Computed values

We ran optPBE-vdW on cubic LiTiRuSb [No. 216] and found that its C44 is 77.81 GPa, its ν (Hill average) is 0.308, its isotropic aggregate V_P is 5.380 km/s, its transverse elastic wave velocity in the polycrystal is 2.835 km/s and its elastic-constant Debye temperature T_D is 377.8 K.